Simulation summary

Formula & Symmetry & Method & Result \\
\hline
BKLi$_{2}$N$_{2}$ & I4/mmm & r²SCAN & hull distance 0.0 meV atom⁻¹; cohesive energy of the solid 4.16 eV/atom; mass density 2.18 g/cm3 \\
C$_{8}$H$_{24}$La$_{2}$O$_{20}$P$_{4}$ & P$\bar{1}$ & r2SCAN+rVV10 & minimum H–O interatomic distance 0.96 angstrom; minimum H–C interatomic distance 1.08 angstrom; minimum C–C interatomic distance 1.39 angstrom; minimum P–O interatomic distance 1.52 angstrom; minimum La–O interatomic distance 2.45 angstrom \\
MnFe2 & C2/m & r²SCAN & minimum Fe–Fe interatomic distance 2.46 angstrom; minimum Mn–Mn interatomic distance 2.53 angstrom \\
Ca$_{3}$Co$_{2}$O$_{7}$ & Cc & r2SCAN+U & volume dependence of the magnetic moment, ∂ln m/∂ln V 1.07; bulk modulus 131 GPa \\
HfO$_{6}$S & Pnma & r²SCAN & average Hf Bader charge 2.84 e; average S Bader charge 4.20 e; average O Bader charge -1.17 e \\
C8H9CuN5O3S & P-1 & r2SCAN+rVV10 & total magnetic moment per atom 0.04 μB/atom \\
RbBa4Sb3O & I4/mcm & r2SCAN+rVV10 & electron density-of-states effective mass 6.3 m_0; N$_{c}$ at room temperature 3.9e+20 per cm³; splitting between the lowest and second-lowest conduction bands 0.00 eV; hole mass 1.1 m_0; hole density-of-states effective mass 1.7 m_0; effective density of states for holes at room temperature 5.7e+19 per cm³ \\
AgCl$_{6}$CrCs & C2 & r2SCAN+U+rVV10 & heat of formation -1.29 eV/atom \\